Computed values

With r2SCAN, we obtain for cubic BaOsO3 a density of 9.55 g/cm³, an energy above competing phases of 96 meV/atom, a cohesive energy of 5.64 eV/atom and a states at Fermi level of 0.20 per eV per atom.
Calculations on CaIrSn (Pnma) with r2SCAN yield a density of 8.94 g/cm³, an energy above competing phases of 1 meV/atom, a cohesive energy of 4.80 eV/atom and a states at Fermi level of 0.52 per eV per atom.
Calculations on Y2Ir6B (Fm-3m) with r2SCAN yield a density of 16.15 g/cm³, an energy above competing phases of -9 meV/atom, a cohesive energy of 7.06 eV/atom and a states at Fermi level of 0.40 per eV per atom.
Calculations on palladium diantimonide (PdSb2) (Pa-3) with r2SCAN+rVV10 yield a density of 8.48 g/cm³, an energy above competing phases of -55 meV/atom, a cohesive energy of 3.70 eV/atom and a states at Fermi level of 0.29 per eV per atom. Measurements on it find a density of 8.625 g/cm³ (pyrite, 298 K).
Calculations on NaGeTaO5 (C2/c) with r2SCAN yield a density of 5.77 g/cm³, an energy above competing phases of -10 meV/atom and a cohesive energy of 5.89 eV/atom.
With r2SCAN, we obtain for rubidium ozonide (RbO3) (P21) a density of 3.15 g/cm³, an energy above competing phases of 53 meV/atom and a cohesive energy of 2.98 eV/atom.
Calculations on Lu5Se2S5 (C2/m) with r2SCAN yield a density of 7.42 g/cm³, an energy above competing phases of 38 meV/atom, a cohesive energy of 5.64 eV/atom and a states at Fermi level of 0.11 per eV per atom.
Calculations on Ti5ZnSb2 (I4/mcm) with r2SCAN yield a density of 6.48 g/cm³, an energy above competing phases of -11 meV/atom, a cohesive energy of 4.25 eV/atom and a states at Fermi level of 0.69 per eV per atom.